Computed values

non-crystalline In–Ga–Zn oxide with [In]:[Ga]:[Zn] = 2:3:1, O atom (neighbours Ga at 1.83 Å (which has 4 O), Ga at 1.88 Å (4 O), In at 2.12 Å (5 O)), sample 7, generated by quenching, no defect introduced by r2SCAN ΔSCF (remark: not checked against measurements; a learned potential made the glass) -> EB(O 1s) − ⟨EB(O 1s, defect-free film)⟩ 0.31 eV
Ga-Zn-O in the amorphous phase (Ga:Zn at. ratio 1:5), Ga atom (bonded to 4 O; 3.51 Å from the defect) at interstitial H (charge -1; as H on metal; nearest metals Zn at 1.6 Å, Zn at 1.7 Å, Ga at 3.3 Å, Zn at 3.4 Å and Zn at 3.5 Å) by DFT-r2SCAN (remark: not checked against measurements; a learned potential made the glass; usually not the lowest form at this charge; includes a lasting rearrangement of the glass; without the cell's charged background, about 0.2 eV higher per unit of positive charge; with the core hole its sign may differ) -> initial-state ΔBE(Ga 1s) vs. the Ga mean in the defect-free film 0.16 eV, ΔEB(Ga 1s, initial state) with respect to the same site in the defect-free cell 0.06 eV
polar Pca2₁ ZrO₂ with cation-site Al and anion-site H fractions of 6.25% and 3.12% respectively, at zero stress, one Zr₃₀Al₂O₆₂H₂ SQS realization, spatially uniform switching, roles of polar and spacer layers exchanged by HSE06 on r2SCAN+rVV10 geometries -> theoretical Eg (at the transition state) 5.46 eV
acid dissociation [Cd(C₆H₄O₂)(H₂O)₃] ⇌ [Cd(C₆H₄O₂)(OH)(H₂O)₂]⁻ + H⁺ in water, ligand, in any protonation state: catecholate by ωB97M-V/SMD//B3LYP-D4 with 12 explicit outer waters (remark: this method missed its lab check; the method's mean absolute error on like measurements is 1.6 log units) -> pKa value at 25 °C 10.1, standard reaction free energy ΔG° at 25 °C 57.8 kJ mol⁻¹
Re (P6₃/mmc, #194), freestanding 0.45 nm thick membrane with (0001) surface orientation, made, thickness of 2 atomic planes by DFT-r2SCAN (remark: not checked against measurements) -> per-atom excess energy E_exc vs. bulk (0 K) 1.119 eV/atom, excess energy per unit nominal surface area at 0 K 2.72 J/m2
cubic Sc2O3 (Ia-3), N on O's site, net spin 1 μB at charge +4 and 2 μB at charge +3, in a metastable form at charge +3 by HISS (remark: it has rearranged away from the named sites; one charge is never the lowest (negative U); this method missed its lab check) -> (4+/3+) transition level above the valence band 3.96 eV, (4+/3+) transition level below the conduction band 2.70 eV
CaF₂ (Fm-3m, #225), O–vacancy defect pair (O_F–V_F), lowest-energy configuration for each charge state by DFT-r2SCAN (remark: the supercell may bias an open shell's anisotropy; not checked against measurements) -> P_min (q = -1, EF at VBM), lowest principal value of the elastic dipole tensor Pij (P > 0 for expansion) 2.8 eV, elastic dipole tensor, middle principal component, q = -1, EF at VBM, positive if the defect expands the lattice 3.3 eV, elastic dipole tensor, max. principal value (q = -1, EF at VBM, > 0 for expansion) 3.7 eV
gas-phase dissociative electron attachment e⁻ + Y(NH2)(NEtMe)2 → Y(NH2)(NEtMe)⁻ + NEtMe by ωB97M-V//ωB97X-D3(BJ) (remark: not checked against measurements) -> Eth (thermochemical, 0 K) 2.86 eV
non-crystalline In–Ga–Zn oxide with [In]:[Ga]:[Zn] = 3:1:1, H atom (neighbours Zn at 1.63 Å (which has 3 O), In at 1.87 Å (5 O), In at 2.29 Å (5 O); nearest O at 2.44 and 2.55 Å) at interstitial H (charge -1; as H on metal; nearest metals Zn at 1.6 Å, In at 1.9 Å, In at 2.3 Å, Zn at 3.0 Å and Zn at 3.5 Å) by LAK on r2SCAN geometries (remark: such values missed their lab check, which had only other elements; a learned potential made the glass; usually not the lowest form at this charge) -> ²H quadrupolar coupling constant (C_Q) 0.068 MHz, EFG asymmetry parameter η 0.54
bare W(110) surface, band of the up-and-down vibration of H bonded to three W (mixed with the in-plane vibration of H bonded to three W; one mode per cell) at the reacting site after the step aniline → NHPh* + H* (aniline dissociates at a bond to H), in-plane cell area of 1.1 nm² by rev-vdW-DF2 (remark: not checked against measurements; the product may have lower forms) -> IIR per cell (E ⊥ surface) 0.7 km/mol
a bilayer of WSiGeN4 (N-Si-N-W-N-Ge-N from the bottom) in AbBcBbA CaAbAaC stacking, sites lettered from the bottom, anions in capitals by rev-vdW-DF2 (remark: not checked against measurements) -> energy relative to AbBcBbA BcCaCcB stacking -5.69 meV per unit cell, spacing of the atomic planes bounding the van der Waals gap 2.922 angstrom, electrostatic potential offset between vacuum plateaus (top minus bottom) -1151.8 mV, wavenumber of the rigid-layer shear mode 15.3 cm^-1, interlayer breathing mode of rigid layers 25.2 cm^-1
zinc blende AlP, Cr substitutional on Al, charge state +1, 2 unpaired electrons, free-carrier scattering neglected, defect concentration 1 × 10²⁰ cm⁻³ by HSE06 (partly with r2SCAN force constants) + T-matrix and Boltzmann transport (remark: the same calculation in r2SCAN missed its lab check on dopants that give free carriers; leaves out scattering by the defect's spin or reorientation) -> mean phonon-defect scattering rate τ⁻¹ at 1 THz from the mass perturbation VM alone 0.031 ns⁻¹, mean phonon-defect scattering rate τ⁻¹ at 1.5 THz from the mass perturbation VM alone 0.19 ns⁻¹, mean phonon-defect scattering rate τ⁻¹ at 2 THz from the mass perturbation VM alone 0.79 ns⁻¹, mean phonon-defect scattering rate τ⁻¹ at 3 THz from the mass perturbation VM alone 12 ns⁻¹, mean phonon-defect scattering rate τ⁻¹ at 4 THz from the mass perturbation VM alone 37 ns⁻¹, mean phonon-defect scattering rate τ⁻¹ at 6 THz from the mass perturbation VM alone 22 ns⁻¹
α-quartz SiO₂ (P3₂21, #154), Ga–Cu defect pair (Ga_Si–Cuᵢ), -1 charge state, S = 1/2, symmetry close to C1 by r2SCAN on HSE06 geometries (remark: this charge is never the stable one) -> summed spin population Σρ(Cu) 0.36 electrons, summed spin population Σρ(Ga) 0.00 electrons, summed spin population Σρ(O) 0.43 electrons, summed spin population Σρ(Si) 0.21 electrons
breakdown of CH₃OH* into CH₃* and OH* on an Mo(110) surface carrying a preadsorbed Cl layer of 8.9 atoms per nm², in-plane cell area 1.12 nm² by rev-vdW-DF2 (remark: not checked against measurements; the layer rearranges into a higher form than its reference, and a lower one may exist) -> ΔrE for separately adsorbed species -0.34 eV
reaction 3 Al(CH3)3(g) + 1/2 [ScCl3]2(g) → Al3Sc(s) + 3 C2H6(g) + 3 CH3Cl(g) by CCSD(T) with measured sublimation enthalpies and rev-vdW-DF2's formation energy of the solid -> ΔH(298 K) of reaction 2.93 eV
hydrolytic cleavage of the germanium–oxygen bond of the GeO₂ model compound Ge(OH)₃-OGe(OH)₃ by H₃O⁺ in aqueous acid, with 2 extra explicit water molecules and 1 M etchant, via an associative route by ωB97M-V/SMD//B3LYP-D4 (remark: this method missed its lab check; in ωB97M-V/SMD it lies below a neighboring minimum, so is no barrier from that side; probably too high, as the hydronium must stay beside the bond) -> free energy of the hydrogen-transfer transition state TS2 with respect to the isolated reactants at 25 °C 40.0 kJ mol⁻¹, Gibbs energy ΔG at 25 °C of transition state 3 (germanium–oxygen bond cleavage accompanied by hydrogen transfer) referenced to infinitely separated reactants 36.7 kJ mol⁻¹